Computed values

## I-for-Si substitution at one site 0.6 Å below the Si-terminated hexagonal MoSi2(10-11) surface, off-site relaxation of I
rev-vdW-DF2 results
remark: this method missed its lab check on pure metals
incorporation energy of I in place of Si (I supplied by gaseous HI minus ½ H2, displaced atom going to crystalline Si): -0.70 eV
energy change on moving the impurity to this site from an equivalent site 4.5 Å below the surface: -4.93 eV

## single Nb-for-Ti substitution 1.3 Å deep in the Si-terminated C49-TiSi2(021) slab, a < c < b setting
RPBE on rescaled rev-vdW-DF2 geometries results
remark: the same calculation in rev-vdW-DF2 missed its lab check on pure metals; the real surface would probably be partly covered by its own adatoms
ΔE_sub (Nb from Nb(s), Ti to Ti(s)): 0.16 eV
energy change on moving the impurity to this site from an equivalent site 4.5 Å below the surface: -0.06 eV

## Zn in place of one Si atom 3.4 Å below the Si/Ti-terminated TiSi(210) surface, axes b < c < a
rev-vdW-DF2 results
remark: this method missed its lab check on pure metals
ΔE_sub (Zn from Zn(s), Si to Si(s)): 1.27 eV
energy change on moving the impurity to this site from an equivalent site 5.0 Å below the surface: 0.09 eV

## Hf in place of one Si atom 2.1 Å below the Sc-terminated ScSi(010) surface, axes c < a < b, Hf relaxes off the site
rev-vdW-DF2 results
remark: this method missed its lab check on pure metals; a host atom moved far off its site
ΔE_sub (Hf from Hf(s), Si to Si(s)): 3.17 eV

## Si-terminated ZrSi2(021) with one Zr atom 4.3 Å below the surface replaced by Ti, lattice parameters c < a < b
BEEF-vdW on rescaled rev-vdW-DF2 geometries results
remark: the same calculation in rev-vdW-DF2 missed its lab check on pure metals
ΔE_sub (Ti from Ti(s), Zr to Zr(s)): 0.60 eV
energy change on moving the impurity to this site from an equivalent site 4.6 Å below the surface: 0.07 eV

## magnesium replacing one silicon atom in the outermost layer of the (0001) surface of Ti5Si3 terminated by silicon and titanium, off-site relaxation of Mg
BEEF-vdW on rescaled rev-vdW-DF2 geometries results
remark: the same calculation in rev-vdW-DF2 missed its lab check on pure metals; not fully relaxed
ΔE_sub (Mg from Mg(s), Si to Si(s)): 1.79 eV

## H in place of one Cu atom 5.4 Å below the Cu(100) surface, H sits at the side of the vacancy, whose formation is included
rev-vdW-DF2 results
remark: this method missed its lab check on pure metals
defect formation energy of substitutional H at Cu site, referenced to gaseous ½ H2 and elemental solid Cu: 1.28 eV

## substitutional S at the Si site 5.0 Å below the Ni/Si-terminated NiSi(010) surface, indices refer to a cell with b < a < c
r2SCAN+rVV10 on rescaled rev-vdW-DF2 geometries results
remark: the same calculation in rev-vdW-DF2 missed its lab check on pure metals
E_sub (S from H2S(g) − H2(g), Si to Si(s)): 1.00 eV